{"formula": "NbMn intermetallic", "sg": "R-3m", "xc": "revPBE", "N(E) within ~0.2 eV of EF [states/eV per atom]": 0.984, "average Fermi velocity [10⁵ m/s]": 4.499}
{"formula": "Hf2Au", "case": "(001) film, about 12 Å thick, with Zr for the outermost Hf", "xc": "LDA", "N(E) within ~0.2 eV of EF [states/eV per atom]": 1.161}
{"formula": "Nb3Mo4", "sg": "C2/m", "case": "(001) surface, 21.3 Å film", "xc": "r2SCAN+rVV10", "N(E) within ~0.2 eV of EF [states/eV per atom]": 0.687}
{"formula": "NbW2 intermetallic", "sg": "Fmmm", "case": "(100) slab, 6.4 Å film", "xc": "PBE", "N(E) within ~0.2 eV of EF [states/eV per atom]": 1.221}